Simulation summary

compound & space group & system & measured & method & remark & result \\
\hline
La$_2$As & I4/mmm & - & - & DFT (PBEsol) & - & cell volume per atom 27.6 Å^3/atom \\
NaReF6 & Fm-3m & - & - & SevenNet-0 (machine-learned potential) & - & ΔH$_f$ -2.35 eV/atom \\
FeGaI$_6$ & Cm & at 2 gigapascals & - & r2SCAN+D3(BJ) & - & cell volume per atom 36.1 Å^3/atom \\
Co3Si2 & R-3m & - & - & DFT (PBEsol) & - & cell volume per atom 11.5 Å^3/atom \\
Mg$_3$HfSe$_2$Br$_6$ & P2$_1$/c & - & - & r2SCAN meta-GGA & doubtful: it includes the strain energy of another functional's geometry & ΔH$_f$ -1.55 eV/atom \\
MnIrPt6 & I4/mmm & -1.2% biaxial strain in the (001) plane & - & HISS & - & DOS near E$_F$ (about ±0.4 eV) 0.480 states/eV per atom; spin polarisation in the vicinity of the Fermi level -7.61 %; maximum local spin moment 4.577 μB \\
Ga6IrTeSe & P-62m & - & - & r2SCAN meta-GGA & - & ΔH$_f$ -0.13 eV/atom \\
Na$_2$SiMoN$_4$ & I$\bar{4}$ & lattice fixed to that of Na$_2$GeMoN$_4$ & - & r2SCAN meta-GGA & - & bulk elastic modulus 69 GPa \\
CrAl$_3$ & I4/mmm & - & - & SOGGA11 & not the ground state & magnetic moment 0.45 μB/atom \\
Ti8Co7Ir & I4/mmm & at 16 GPa & - & r2SCAN meta-GGA & - & cell volume per atom 12.5 Å^3/atom \\
Li2HgSiS2Se2 & Fmm2 & - & - & r2SCAN meta-GGA & - & cell volume per atom 22.3 Å^3/atom \\
LaYNi$_2$Ge$_4$ & Amm2 & under biaxial strain of +1.5% in the (001) plane & - & N12 & - & DOS near E$_F$ (about ±0.2 eV) 0.475 states/eV per atom \\
Rh$_4$Sb$_4$SeS$_3$ & R3 & under biaxial strain of +1.5% in the (0001) plane & - & DFT (PBEsol) & doubtful & average electron effective mass 1.42 m₀ \\
Mg3AuIn2 & P4/mmm & - & - & MACE-MPA-0 (machine-learned potential) & - & Voigt–Reuss–Hill shear modulus 14.28 GPa; Young's modulus E in the Hill approximation 38.61 GPa; c$_{11}$ 60.67 GPa; c$_{12}$ 32.90 GPa; c$_{13}$ 38.24 GPa; c$_{33}$ 50.80 GPa \\
YMoNi$_{11}$ & Imm2 & - & - & DFT (PBE) & - & cell volume per atom 12.3 Å^3/atom \\
SrPtGe3 & I4mm & -4.5% biaxial strain in the (001) plane, other dimensions held & unstrained SrPtGe3 (BaNiSn3 type, I4mm): band gap 0 eV (a metal, no gap) & DFT (PBEsol) & - & calculated bandgap energy 0.00 eV \\
B$_7$Bi$_3$As$_2$Sb$_2$ & R3m & - & - & HSE06 hybrid DFT & - & calculated bandgap energy 0.86 eV \\
NiAl$_2$S$_4$ & C2/m & - & - & AM05 & - & maximum local spin moment 0.946 μB \\
C$_9$H$_8$INO$_2$S & P$\bar{1}$ & at 1.5 gigapascals & - & HSE06+D3(BJ) & without LO-TO splitting & highest optical phonon frequency at Γ 3184 cm⁻¹ \\
Ag3Cl5 & C2/m & +2% uniaxial strain along [010] & - & DFT (PBEsol) & - & DOS near E$_F$ (about ±0.2 eV) 0.280 states/eV per atom; E(ε) − E(0) 0.427 meV per atom; uniaxial normal stress (compression negative) 0.410 GPa \\
Sr$_2$Pd$_2$Ag & C2/c & - & - & DFT (PBEsol) & - & θ$_D$ from elastic constants 209.8 K \\
CrNi$_2$Al$_3$ & P4/mmm & - & - & BEEF-vdW & not the ground state & magnetic moment 0.00 μB/atom \\
Mg$_2$Sc$_2$Co & I4/mmm & at 2 gigapascals & - & PBEsol+SOC & doubtful: the k-mesh, or the interpolation on it, may be too coarse & magnetic moment 0.11 μB/atom \\
A-type Y$_2$O$_3$ & - & uniaxial [11$\bar{2}$0] strain of -1% & - & r2SCAN meta-GGA & - & average electron effective mass 0.80 m₀ \\